•N≡Ga3 dangling bond with an added F, near the interface of Al2O3 on Al0.25Ga0.75N(0001), in the Al0.25Ga0.75N, 1.2 Å away from interface 2 with Al2O3, nitrogen face (000-1)
functional: HISS
remark: one site in one model; a lower structure may be missing; the passivant doesn't stay bonded at the defect; the defect moves or rebonds away from this site; its depth differs with its charge; the same calculation in HSE06 missed its lab check
0/-1 trap level above the Al0.25Ga0.75N valence band edge: 1.43 eV
-1/-2 trap level above the Al0.25Ga0.75N valence band edge: 2.43 eV

H-decorated As vacancy near the Al2O3 interface on the In-terminated InAs(001) surface, 2.0 Å into the InAs from interface 1, its upper cation-terminated (001) face against Al2O3
functional: hybrid DFT (HSE06)
remark: one site in one model; its depth differs with its charge; this method missed its lab check
isotropic 115In hyperfine splitting constant of the atom bearing the most spin density, in the +1 charge state: 7424.2 MHz

a-In–Ga–Zn–O with cation ratio In:Ga:Zn = 5:1:3, O atom (bonded to 3 In and 1 Zn at 1.94 to 2.29 Å), defect-free, melt-quenched sample 6
functional: LAK on r²SCAN geometries
remark: such values missed their lab check; a learned potential made the glass
¹⁷O C_Q: 2.35 MHz

α-AlF3(01-12) with one added AlF3 unit, ligand transfer F* + AlCl(CH3)2 → CH3* + AlFCl(CH3), which hands CH3 to the added Al atom (originally bonded to 5 F), 1.92 nm² cell
functional: rev-vdW-DF2//r²SCAN+rVV10
remark: r2SCAN+rVV10 missed its lab check on barriers; a higher saddle may lie on the way; a more strongly bound state lies off this path; the barrier may be largely the molecule's release from another site
highest overall barrier between any state and a later state, with the desorption step counted: 1.81 eV

Ru (P63/mmc, no. 194), random distribution of Re on the Ru sublattice, 6.2 defects per 100 lattice sites
functional: DFT-PBEsol
r.m.s. atomic displacement √⟨u²⟩ relative to the lattice sites: 0.01 Å
maximum principal strain across cells, referenced to the volume-matched perfect crystal, with an uncertainty of up to 2 percentage points: 0.1 %

rock-salt MgO, vanadium atom occupying a magnesium lattice site, charge +1, spin 1, about D4h symmetry, nucleus: Mg with 6 O at 2.08 to 2.13 Å, 3.0 Å from the atom with the most spin, mean of 8 alike
functional: hybrid DFT (HSE06)
e²qQ/h for ²⁵Mg: 0.88 MHz
spin-up minus spin-down electron count in the atom's Voronoi cell: 0.001 electrons

an O vacancy near the interface of SiO2 on Si0.75Ge0.25(110) strained to Si, 4.3 Å into the amorphous SiO2 from interface 1, at a site bonded to 2 Si
functional: DFT (r2SCAN)
remark: one site in one model; one charge is only metastable; the same calculation in HSE06 missed its lab check
+2/+1 trap level above the Si0.75Ge0.25 valence band edge: -0.87 eV
+2/0 trap level above the Si0.75Ge0.25 valence band edge: -1.88 eV
+1/0 trap level above the Si0.75Ge0.25 valence band edge: -2.90 eV

amorphous SrTiO3, reaction Sr-O + H2 → Sr-H + H-O of one molecule with one Sr-O bond, at one 2.48 Å bond picked as typical, with the attacked Sr bonded to 6 O, and the leaving O to 1 Ti and 3 Sr at angles of 99°, 110° and 149° to the bond
functional: r²SCAN+rVV10
remark: this method missed its lab check on reaction energies; a learned potential made the glass; other bonds change too; the search is unsure in glasses with a metal; reducing the cations instead may be far more favourable; the attacked bond doesn't fully break
reaction free energy (25 °C, 1 bar of each gas): 1.47 eV
reaction free energy (400 °C, 1 bar of each gas): 1.98 eV
reaction free energy (900 °C, 1 bar of each gas): 2.66 eV

cluster of 3 Sb atoms on Pt(111), lowest-energy isomer identified, without surface reaction
functional: DFT-PBEsol
remark: the same calculation in r2SCAN+rVV10 missed its lab check; a larger cell may hold a lower, longer shape
energy released per atom when isolated adatoms aggregate into the cluster (positive if exothermic): -0.29 eV
E_detach (one atom to an isolated adatom): -0.44 eV
per-atom atomization energy of the supported cluster, to free atoms and the bare surface: 4.85 eV

GeCl4 adsorbed at the bare (-111) face of monoclinic HfO2, coverage 0.76 per nm², reacted: split into GeCl3 (on Hf and O) and Cl (on Hf), 1 Ge-Cl bond opened
functional: RPBE-D3//r²SCAN+rVV10
remark: not checked against measurements; other products may be lower
reactive adsorption energy from the gas (negative if exothermic): -1.74 eV

Si cluster model Si(SiH3)3-H undergoing Si-H oxidation by H2O2 in water, extra explicit H2O: 3, etchant: 1 mol/L, mechanism: one-step oxidation
functional: LC-ωPBE-D3(BJ)/SMD//B3LYP-D4
remark: this method missed its lab check
free energy of activation ΔG_act (25 °C, max. rise from reactants or any prior minimum): 167.4 kJ mol⁻¹
log10 of the Eyring rate constant per bond (s⁻¹) at 25 °C and 1 M etchant: -16.5

gaseous Si(vinyl)2, name: divinylsilicon
functional: binary-encounter-Bethe (BEB) theory on G0W0 levels//ωB97X-D3(BJ)
remark: not checked against measurements
peak position of the electron-impact ionization cross section: 64 eV

adsorbed cyclo-C(CH2CH3)(O)CHCCHCH on the (100) surface of iridium
functional: r²SCAN+rVV10//rev-vdW-DF2
remark: the same calculation in rev-vdW-DF2 missed its lab check
formation energy (gas-phase references: CH4, H2O, H2): 6.42 eV

vacuum-separated HfO2 (111) slab containing 6 cation planes and constructed from the non-centrosymmetric orthorhombic structure (space group Pca2_1), polar axis c, 1 × (OH⁻ on +P face, H⁺ on −P face) per 45 Å² cell, 2 Y on Hf sites and 1 O vacancy per cell, dopants in the outermost cation plane on the positive side
functional: LDA on r²SCAN+rVV10 geometries
remark: not checked against measurements; includes a lasting rearrangement of the host
E_sol vs. Y2O3 (bixbyite, consumed) and HfO2 (monoclinic, released): -0.937 eV per Y

Al-Hf compound Al3Hf (I4/mmm, no. 139), suspended 1.05 nm diameter [100]-oriented nanowire, Al3Ti-type (D022), 20 atoms per axial period, composition Al15Hf5
functional: RPBE on rescaled r²SCAN geometries
remark: this method missed its lab check on elements' work functions; partly reconstructed from the ideal cut
Φ: 3.93 eV

Si at the Σ19 (116)[1-10] symmetric tilt grain boundary in bcc W, substituting for W, 1.62 solute atoms per nm²
functional: PBEsol + Landauer transport
remark: the same calculation in r2SCAN missed its lab check on pure metals' clean boundaries; the functionals differ widely on the added resistance; may not be converged
increase in resistance-area product over the clean boundary: 0.060 fΩ m²
RA product: 1.24 fΩ m²
⟨R⟩, average electron reflection probability: 54.4 %
Landauer–Büttiker conductance per unit area: 0.4374 ×10¹⁵ S/m²

β-Ga2O3 (010) surface without adsorbates, surface Ga atom (bonded to 3 O, and to N of the adsorbate; level with the adsorbate-free surface's top heavy atom) beside intact adsorbed SiMe3(NMe2), surface coverage 0.73 nm⁻²
functional: r²SCAN ΔSCF on r²SCAN+rVV10 geometries
remark: its lab check passed, but had no case like this; the surface is metastable, as it has a lower form; its calibration, in a metal, may not carry over
Ga 2p3/2 core-level binding energy (CLBE, from the surface's pre-adsorption vacuum level, aligned to one measured peak): 1122.94 eV

O(2×1)/Mo(110) with threefold-hollow adsorption at θ_O = 0.5, F atom (bonded to 3 Mo of the surface; one of 2 alike) of reacted ClF3 (split into Cl (on Mo) and 3 × F (on Mo)), surface coverage 0.89 nm⁻²
functional: r²SCAN ΔSCF on r²SCAN+rVV10 geometries
remark: not checked against measurements; other products may be lower
ΔEB(F 1s) + Φ(adsorbate-free surface), relative to the average over 3 F bonded to Cl in gaseous ClF3: -3.55 eV
initial-state part of the F 1s shift (relative to F bonded to Cl in gaseous ClF3, a mean over 3 such atoms, after adding the adsorbate-free surface's work function): -0.43 eV
final-state (screening) part of the F 1s shift (relative to F bonded to Cl in gaseous ClF3, a mean over 3 such atoms, after adding the adsorbate-free surface's work function): -3.12 eV

the gas-phase oxidative addition WCp2 + HF → WHCp2F
functional: ωB97M-V//ωB97X-D3(BJ)
remark: this method missed its lab check on activation energies; strong spin-orbit coupling is left out
Δ‡H at 298 K (triplet PES, referenced to separated reactants): 62.6 kJ mol⁻¹

AlSb (F-43m), interstitial Ni, neutral
functional: PBEsol (partly with r²SCAN force constants) + T-matrix
remark: not checked against measurements
first (lowest) phonon-scattering resonance frequency, from phase shifts, whether sharp or broad: 1.6 THz

clean amorphous Al2O3 surface, surface Al atom (bonded to 5 O, and to F of the adsorbate; 0.9 Å below the adsorbate-free surface's top heavy atom) beside reacted WF6 (split into F5W (on Al and O) and F (on Al)), surface coverage 0.90 nm⁻²
functional: r²SCAN+rVV10
remark: one small patch, and a learned potential made the glass; other products may be lower
min. Al-O bond distance: 1.82 Å
d_max(Al–O): 2.01 Å
Al–F(ads) bond length: 1.99 Å

hexagonal GeO2, bismuth atom occupying a germanium lattice site
functional: DFT (r2SCAN)
QTAIM charge of the Bi atom with the defect in the +1 charge state: 2.53 e
QTAIM charge of the Bi atom with the defect in the 0 charge state: 2.21 e
QTAIM charge of the Bi atom with the defect in the -1 charge state: 2.01 e

Ni-Al compound NiAl (Pm-3m, no. 221), random distribution of Ga on the Al sublattice, concentration 50% on the aluminum sublattice, 25.0 per 100 sites overall, frozen ions, orientationally averaged
functional: r²SCAN + Kubo-Greenwood on PBEsol geometries
remark: may be somewhat high, as the method gives the perfect crystal a resistivity too
residual (zero-temperature) resistivity: 1.8 uOhm cm
specific residual resistivity of the defects ρ0/c: 0.072 μΩ cm per % of sites

CuAu-ordered GaAlAs2 (P-4m2), Rh on Al's site, an ordered alloy
functional: hybrid DFT (HSE06)
remark: a charge may not be stable
highest stable defect charge state: 2 e
minimum stable charge state: -2 e